Calculated properties

## CoCuAl (F-43m), Li substituting for Cu, 1 in 16
MACE-MPA-0 (machine-learned potential) results
energy of substitution: 0.68 eV

## n = 2 Ruddlesden–Popper O7Sr3Ti2, substitutional S impurity at the O site (SO) (site 1 of 3), 1 of 28 replaced
DFT (r2SCAN) results
energy of substitution: 4.16 eV

## In3Pd2 (P-3m1), substitutional Hf impurity at the Pd site (HfPd), 1 of 12 replaced
WC results
remark: doubtful: it includes the strain energy of another functional's geometry
energy of substitution: 1.86 eV

## GeS2Sc4 (P2_1/m), substitutional Pb impurity at the Ge site (PbGe), 1 of 4 replaced
DFT (r2SCAN) results
energy of substitution: 0.86 eV

## AgAu5Ga (P4/mmm), substitutional Al impurity at the Ga site (AlGa), 1 of 4 replaced
r2SCAN+SOC results
remark: doubtful: it includes the strain energy of another functional's geometry
energy of substitution: -0.62 eV

## GeLa2MgO6 (R-3), substitutional In impurity at the Ge site (InGe), 1 of 4 replaced
SevenNet-l3i5+D3(BJ) (machine-learned potential) results
energy of substitution: 2.79 eV

## PtSeTe (C2/m), substitutional Ga impurity at the Pt site (GaPt) (next to 6 Se), 1 of 12 replaced
optB88-vdW results
remark: doubtful: it includes the strain energy of another functional's geometry
energy of substitution: -0.48 eV

## chalcopyrite copper indium diselenide, substitutional Te impurity at the In site (TeIn), 1 of 8 replaced
PET-MAD-S 1.6 (machine-learned potential) results
energy of substitution: 2.97 eV

## Bi6TeO12 (R-3), P substituting for O (next to 1 Te), 1 in 24
hybrid DFT (HSE06) results
energy of substitution: 4.65 eV

## HfTe3 (hafnium tritelluride) (P2_1/m), substitutional Bi impurity at the Hf site (BiHf), 1 of 8 replaced
r2SCAN+rVV10 results
energy of substitution: 3.40 eV

## alpha-PbO2-type tin dioxide (Pbcn), substitutional Be impurity at the Sn site (BeSn), 1 of 8 replaced
optPBE-vdW results
remark: doubtful: it includes the strain energy of another functional's geometry
energy of substitution: 2.85 eV

## Cd2S3Se3Zn4 (Pm), substitutional Cl impurity at the Se site (ClSe) (site 2 of 3), 1 of 6 replaced
r2SCAN+D3(BJ) results
energy of substitution: 0.93 eV